LDA gives KBiF6 (space group Ia-3) an energy of formation of -2.22 eV/atom. GGA-PBEsol gives a rutile titanium(IV) oxide(110) slab (d_slab = 9.7 Å) a calculated band gap of 1.40 eV. Experiment gives bulk TiO2 (rutile, P42/mnm) a band gap of 3.0 eV (direct). LDA gives a free-standing 2D crystal of MoSSe (space group Pnma) (layer number N = 1) an ionization energy of 5.85 eV. r²SCAN gives CsScW2O8 (space group P-3m1) a highest zone-centre vibration of the computed cell of 1018 cm⁻¹.